r2SCAN+SOC run on (0 1 0) Mo2NbTa surface in No. 35, 9.2 Å film finished: WF = 4.64 eV
r2SCAN run on (0 1 0) HfN5Sc4 surface in No. 71, 8.9 Å film (remark: doubtful) finished: WF = 2.25 eV